{"compound": "wurtzite gallium mononitride", "space_group": "P63mc, No. 186", "system": "defect pair of a vacant N site and a S substitutional on N", "method": "r2SCAN", "binding energy ((S(N)–Va(N))[+2] formed from S(N)[+1] + Va(N)[+1], > 0 is attractive) [eV]": -0.17, "binding energy ((S(N)–Va(N))[+1] formed from S(N)[+1] + Va(N)[0], > 0 is attractive) [eV]": 0.52, "binding energy ((S(N)–Va(N))[0] formed from S(N)[+1] + Va(N)[−1], > 0 is attractive) [eV]": 1.18}